Computed values

When Sr2CuO2Cl (space group R-3m, no. 166) is calculated with HSE, the computed bandgap energy is 4.19 eV.
We ran r²SCAN on Nd3Ir (space group Pnma, no. 62) (remark: 4f moments left out; the magnetic order is undecided) and found that its net magnetic moment μ is 0.09 μB per atom.
When CaMnFeGe2 (space group P4/nmm) is calculated with r²SCAN, the mean energy for a set of vacant lattice sites is 1.60 eV.
We ran r²SCAN on Ir32PdIn15B32 (space group C2/m) and found that its mass density is 13.77 g cm⁻³, its formation energy with respect to competing phases is 11 meV per atom, its cohesive energy E_c is 6.06 eV per atom and its electronic density of states at the Fermi level N(E_F) is 0.24 per eV per atom.
We ran r2SCAN+rVV10 on the (110) facet of TiRhCu2 (space group P4mm, no. 99) and found that its workfunction is 4.72 eV.
When a Ni substitutional on Zn in zincite (ZnO) is calculated with the study of a defect in HSE06 (with r2SCAN's lattice and size correction), the HSE06 defect emission peak energy is 0.57 eV and the classical capture barrier of the defect (HSE06) is 0.08 eV.
We ran r2SCAN+rVV10 on Ag2Ga2TeS3 (space group C2, no. 5) and found that its heat of formation is -0.52 eV per atom.
We ran r²SCAN on YMg3Ga2 (space group P-62m, no. 189) and found that its mass density is 3.98 g cm⁻³, its formation energy with respect to competing phases is 15 meV per atom, its cohesive energy E_c is 2.86 eV per atom and its electronic density of states at the Fermi level N(E_F) is 0.31 per eV per atom.
We ran HSE on CaAgMg28Cr2O32 (space group Fmm2, no. 42) (remark: the magnetic order is undecided) and found that its max. atomic moment is 2.98 μ_B and its saturation magnetization is 0.13 T.
When the (111) facet of La2AgSi3 (space group Fmmm, no. 69) is calculated with RPBE (remark: on (111), next to La and Si), the RPBE energy barrier for dissociative chemisorption of N2(g) is 0.93 eV.
We ran r2SCAN+U on Ag2NiMnO4 (space group P2/m) and found that its compression modulus is 153 GPa.
We ran r²SCAN on BiGeTe3 (space group P-31m, no. 162) and found that its average volume per atom is 35.9 Å³/atom.
When a neutral O vacancy in SrSnO3 (space group R-3, no. 148) (O-rich) is calculated with r²SCAN, the formation enthalpy is 4.69 eV.
We ran r²SCAN on Fe2MoAl (space group Fm-3m, no. 225) and found that its average volume per atom is 12.9 Å³/atom.
We ran r²SCAN on the (114) facet of ZrAl3-type Pd3Tl and found that its γ_surf is 1.15 J/m^2.
We ran r2SCAN+rVV10 on the (001) facet of NaSrMo2O6 (space group P4/mmm, no. 123) and found that its γ_surf is 1.43 J/m^2.